Simulation summary

At the optB88-vdW level, Ti4Si3Ge (Cmmm) shows a density of states within about 0.2 eV of the Fermi level of 0.573 states/eV per atom.